| Compound | Symmetry | Theory | Net moment [μB/atom] |
|---|---|---|---|
| ZrTa2WC4 | Cmmm | r2SCAN | 0.00 |